DFT results

crystal; symmetry; system; theory; remark; result
Si2C (disilicon carbide); I-4m2, #119; substitutional Ga on the Si site (GaSi) (next to 4 C), on 1 of 20 sublattice sites; r²SCAN+SOC; -; average DOS within approximately ±0.4 eV of the Fermi level 0.138 states/eV per atom
ordered In0.4Al0.6P0.6Sb0.4; R3m, #160; (11-20)-oriented surface, 6.2-Å-thick slab; DFT-LDA; -; ionization potential (IP) 5.2 eV
NbAu2; P6/mmm; Ag substituting for Nb, 1 in 9; optB88-vdW; doubtful: it includes the strain energy of another functional's geometry; substitution energy E_sub 1.3 eV
Co1 Rh4 V4; I4/mmm, #139; substitutional Pd on the Rh site (Pd_Rh), on 1 of 12 sublattice sites; HISS; doubtful: the cell isn't fully relaxed; average DOS within approximately ±0.4 eV of the Fermi level 0.525 states/eV per atom
Pb1 S3 Sn2; P-1, #2; neutral S monovacancy (VS) (site 1 of 3), calculated in a cell of 36 atoms; r2SCAN meta-GGA; -; "mean outward displacement of first-shell atoms from the defect site -0.235 Å; maximum host-atom displacement 0.420 Å"
TaNb3Ti2C6; C2/m; -; HLE17; -; average DOS within approximately ±0.4 eV of the Fermi level 0.370 states/eV per atom
Fe1 Nb1 Ni2; I4/mmm, #139; substitutional Zr on the Nb site (ZrNb), on 1 of 9 sublattice sites; GGA-PBEsol; -; substitution energy E_sub -0.2 eV
Pt4Au; C2/m; -; r2SCAN meta-GGA; -; "a 4.840 Å; unit-cell edge length b 2.787 Å; unit-cell parameter c 11.75 Å; density 20.68 g/cc; nearest-neighbor distance averaged over all atoms 2.787 Å; Au–neighbour distance averaged over the 12 closest atoms 2.837 Å"